First-principles data

| compound | symmetry | case | functional | remark | result |
|---|---|---|---|---|---|
| Ge2SeTe | Pmc21 | sheet, 3 layers | r2SCAN+rVV10 | doubtful: the cells may differ in a second way, such as a distortion that only some of them made, so their differences needn't come from the stated change | mean spacing of the layers 6.012 Å |
| Cu5Al4 | I4/mmm | (110) surface, 22.2 Å film | r2SCAN+rVV10 | doubtful | density of states within about 0.2 eV of the Fermi level 0.285 states/eV per atom |
| MoCrMnAl | F-43m | - | DFT-PBEsol | - | net moment 0.50 μB/atom |
| magnesium orthovanadate (Mg3V2O8) | R-3m | (0001) face, 13.7 Å film | DFT-HSE06 | - | surface energy 1.69 J/m2 |
| MgTi2Sn | P4/mmm | lead dopant on a magnesium site, 1 in 8 | DFT-r2SCAN | - | substitution energy 0.33 eV |
| BaCoSe2O8 | R-3 | neutral vacant oxygen site (4-fold site), 36-atom cell | r2SCAN+rVV10 | - | net spin moment of the cell 9 μB; largest spin moment on one atom 2.652 μB |
| Ba5CrN5 | C2/m | - | DFT-r2SCAN | - | lattice constant a 10.59 Å; lattice constant b 11.73 Å; lattice constant c 9.460 Å |
| Y3Cu8Ga | Cm | scandium dopant on an yttrium site (next to 12 Cu, 1 Ga and 3 Y), 1 in 9 | DFT-HSE06 | - | density of states within about 0.4 eV of the Fermi level 0.426 states/eV per atom |
| TaRhCu2 | I-4m2 | neutral Cu vacancy (site 2 of 2), 36-atom cell | HSE12s | - | density of states within about 0.4 eV of the Fermi level 0.381 states/eV per atom |
| NaFeGe2O6 | C2/c | neutral vacant iron site, 40-atom cell, from the pure elements | DFT-r2SCAN | not the ground state | defect formation energy 7.22 eV |
| MgScAu2 | P63/mmc | neutral antisite magnesium on the scandium sublattice, 32-atom cell | DFT-r2SCAN | - | density of states within about 0.4 eV of the Fermi level 0.519 states/eV per atom |
| CdO | Fm-3m | Lu substituting for Cd, 12.5% Lu | DFT-r2SCAN | - | density of states within about 0.4 eV of the Fermi level 0.077 states/eV per atom |